ErSi/β-Ga2O3(-201) Schottky junction | r2SCAN meta-GGA | interface energy: -4.70 J/m²
La5Si3/Si(111) Schottky junction, with interfacial Mg | r2SCAN meta-GGA | interface energy: 0.03 J/m²
RuGa/O-terminated diamond(111) Schottky junction | r2SCAN meta-GGA | interface energy: -2.66 J/m²
CoSi2/Si(110) Schottky junction, with interfacial La | r2SCAN meta-GGA | interface energy: 0.72 J/m²
LaC2 on AlSb(001) | r2SCAN meta-GGA | interface energy: 0.27 J/m²
HfC/AlN(10-10) Schottky junction | r2SCAN meta-GGA | interface energy: 2.77 J/m²
Ti3AlC2/Si(111) Schottky junction | r2SCAN meta-GGA | interface energy: -0.82 J/m²
ScNiSi/CdZnTe2(001) Schottky junction | r2SCAN meta-GGA | interface energy: 0.15 J/m²
Ir2P/AlP(001) Schottky junction | r2SCAN meta-GGA | interface energy: 0.65 J/m²
Hf/Ga2AsP(110) Schottky junction | r2SCAN meta-GGA | interface energy: -0.75 J/m²
α-FeSi2 on 4H-SiC(0001) | r2SCAN meta-GGA | interface energy: 1.28 J/m²
AuAl2 on 4H-SiC(0001) | r2SCAN meta-GGA | interface energy: 2.01 J/m²